| formula | case | functional | remark | harmonic wavenumber [cm-1] |
|---|---|---|---|---|
| hydroxyl-terminated monoclinic HfO$_2$(-111) with 2.3 terminal and 2.3 bridged OH per nm² | band of the umbrella of CH3 bonded to C (one mode per cell) at the reacting site after the step OH* + EtSH → SEt* + H2O, A$_{cell}$ = 1.3 nm² | r2SCAN+rVV10 | such values missed their lab check in r2SCAN+rVV10; the product may have lower forms | 1371 |